According to DFT (r2SCAN), the InLi3(110) surface (space group Fm-3m, #225) (9.4 Å thin film) has an electron work function of 3.65 eV.